With scalar-relativistic Hartree-Fock, we obtain for an isolated pair of neutral Pd and La atoms (lowest electronic state found, relative to the separate atoms) (remark: not checked against measurements) a V(r = 0.8 Å) of 702.9 eV, a V(r = 0.9 Å) of 439.0 eV, a V(r = 1 Å) of 271.5 eV, a V(r = 1.1 Å) of 167.7 eV, a V(r = 1.2 Å) of 104.2 eV and a V(r = 1.3 Å) of 65.13 eV. Calculations on an isolated neutral Mg–S atom pair (state: lowest found, energy reference: free atoms) with scalar-relativistic ωB97M-V (remark: not checked against measurements) yield a V(r = 0.9 Å) of 73.03 eV, a V(r = 1 Å) of 49.54 eV, a V(r = 1.1 Å) of 34.31 eV, a V(r = 1.2 Å) of 23.70 eV, a V(r = 1.3 Å) of 15.88 eV and a V(r = 1.4 Å) of 10.02 eV.